| compound | method | remark | saddle-point energy with the helper on the nitride surface [eV] | oxide TS energy (with additive) [eV] |
|---|---|---|---|---|
| HF/trifluoroacetic acid at 255 °C and 7000 Pa | B3LYP-D3(BJ) | the pressure is the additive's, beside 1,000 Pa of HF | -0.45 | 0.26 |